Calculated properties

TiBa₂S₂Se₂ (space group I4/mmm) | r2SCAN | E_f: -2.06 eV atom⁻¹
V-Cu compound VCu₃ (space group Pm-3m) | rSCAN | E_f: 0.18 eV atom⁻¹
indium gallium phosphide In₅GaP₆ (space group P-4m2) | PBEsol | E_f: -0.23 eV atom⁻¹
Zr2InN (space group R3m) | AM05 (remark: doubtful: it includes the strain energy of another functional's geometry) | E_f: -1.26 eV atom⁻¹
AlGa2 (space group Fd-3m) | PBEsol | E_f: 0.17 eV atom⁻¹
NaSbSe3 (space group C2/m) | AM05 (remark: doubtful: it includes the strain energy of another functional's geometry) | E_f: -0.35 eV atom⁻¹
Cs₂Ge₂O₃ (space group R-3m) | LDA | E_f: -1.63 eV atom⁻¹
Mg2TeF2 (space group I4/mmm) | LDA (remark: doubtful: it includes the strain energy of another functional's geometry) | E_f: -2.40 eV atom⁻¹
AlGa₄P₂As₃ (space group R3m) | r2SCAN | E_f: -0.52 eV atom⁻¹
AlGa₃AsSb₂P (space group Pm) | r2SCAN | E_f: -0.36 eV atom⁻¹
ZrSi₃CGe₃ (space group R3m) | PBEsol | E_f: 0.04 eV atom⁻¹
Nb₂W₂GeSi₇ (space group P4mm) | BEEF-vdW | E_f: -0.33 eV atom⁻¹
Si₃O₄ (space group P2₁/c) | r²SCAN+rVV10 | E_f: -2.20 eV atom⁻¹
tantalum molybdenum vanadium carbide Ta₂MoVC₄ (space group Pmm2) | optPBE-vdW | E_f: -0.20 eV atom⁻¹
Ir-Ni-Cu compound IrNiCu (space group I4mm) | SevenNet-0 (machine-learned potential) | E_f: 0.08 eV atom⁻¹
potassium nitrite (KNO₂) (space group C2) | HSE06 | E_f: -0.92 eV atom⁻¹; vs measured: KNO2 (phase not stated): formation enthalpy -88.5 kcal/mol (298 K)
gallium tantalate (GaTaO₄) (space group Cmmm) | PBEsol | E_f: -2.50 eV atom⁻¹
Pd₂AuSbSn (space group P3m1) | PBEsol | E_f: -0.33 eV atom⁻¹
Ca₄SeSF₄ (space group Cmmm) | WC | E_f: -3.38 eV atom⁻¹
rubidium lithium iridium oxide Rb₂LiIrO₆ (space group Fm-3m) | HSE06 | E_f: -0.77 eV atom⁻¹
SiSnGe₂O₈ (space group Imm2) | PBEsol | E_f: -1.93 eV atom⁻¹
yttrium scandium indium nitride YSc₂InN (space group P4/mmm) | BEEF-vdW | E_f: -1.03 eV atom⁻¹
B11 TiAu (space group P4/nmm) | vdW-DF3-opt1 | E_f: -0.47 eV atom⁻¹
YLaO₂BrI (space group Imm2) | HSE06+D3(BJ) | E_f: -3.23 eV atom⁻¹
RuNiGaMg (space group Pmmm) | PBEsol | E_f: -0.25 eV atom⁻¹
BaSiP₂O₈ (space group C2/m) | BEEF-vdW | E_f: -2.64 eV atom⁻¹
Ge2In2S5 (space group P-3m1) | r²SCAN+rVV10 | E_f: -0.54 eV atom⁻¹
Cu3TaS2Te2 (space group Cmm2) | MS-PBEl (remark: doubtful: it includes the strain energy of another functional's geometry) | E_f: -0.40 eV atom⁻¹
MoTiAl2 (space group P4/mmm) | HSE06 | E_f: -0.35 eV atom⁻¹
La-Y-Nb-Ru compound LaYNb₄Ru₆ (space group I4/mmm) | r²SCAN+SOC | E_f: -0.30 eV atom⁻¹
VTi₂Si₂Ge (space group Cmmm) | HSE06 | E_f: -0.47 eV atom⁻¹
CaGeP₂O₈ (space group C2/m) | SevenNet-0 (machine-learned potential) | E_f: -2.35 eV atom⁻¹